When Mo2 Nb1 Pt1 Se8 (space group P2/m) is calculated with r2SCAN+rVV10, the density of states N(E) averaged over approximately E$_{F}$ ± 0.4 eV is 0.598 states/eV per atom.